{"formula": "cubic Hg3P2", "sg": "Pn-3m", "xc": "PBEsol", "electronic DOS in a window of about ±0.2 eV centered on the Fermi energy [states/eV per atom]": 0.397}
{"formula": "trigonal InGa2Sb2As", "sg": "P3m1", "case": "+1% biaxial strain parallel to (11-20)", "xc": "MACE-MPA-0 (machine-learned potential)", "strain energy per atom [meV atom⁻¹]": 1.703, "average in-plane stress (σ_xx + σ_yy)/2 (tensile > 0) [GPa]": 0.903}
{"formula": "HfNbO4", "sg": "R-3m", "case": "+3.6% uniaxial strain along [0001]", "xc": "CHGNet 0.3.0 (machine-learned potential)", "V/N [A^3/atom]": 11}
{"formula": "monoclinic LiAuO2", "sg": "C2/c", "xc": "SevenNet-0 (machine-learned potential)", "ΔE_f [eV atom⁻¹]": -0.9}
{"formula": "orthorhombic CoPtPdZn", "sg": "Pmm2", "case": "+2% biaxial strain parallel to (100)", "xc": "r2SCAN", "remark": "doubtful: it includes the strain energy of another functional's geometry", "strain energy per atom [meV atom⁻¹]": 19.01}
{"formula": "thortveitite-type Mg2As2O7", "sg": "C2/m", "case": "+2% biaxial strain in the (001) plane", "xc": "GW (G0W0 from PBE)", "computed VBM–CBM gap [eV]": 5.5}
{"formula": "monoclinic CuFe11O17", "sg": "Cm", "xc": "PBE+U", "max. atomic spin moment m_s [μB]": 4.260}
{"formula": "hexagonal WMoS4", "sg": "P-6m2", "case": "-2% strain applied along the [1-100] axis", "xc": "PBE+D3(BJ)", "mean transverse strain ε_trans [%]": 0.361}
{"formula": "Ca2ZrTiO6", "sg": "P4/mmm", "xc": "PBEsol+U", "remark": "doubtful", "m_e* [m_e]": 0.76}
{"formula": "orthorhombic HfZrVNb2N5", "sg": "Imm2", "xc": "SevenNet-l3i5 (machine-learned potential)", "remark": "without LO-TO splitting", "highest optical phonon frequency at Γ [cm-1]": 577}
{"formula": "WSSe", "sg": "P-6m2", "case": "+2% biaxial strain in the (0001) plane, other dimensions held", "xc": "LDA", "m_e* [m_e]": 0.42}
{"formula": "orthorhombic MoRu", "sg": "Amm2", "xc": "PET-MAD-S 1.6 (machine-learned potential)", "V/N [A^3/atom]": 15}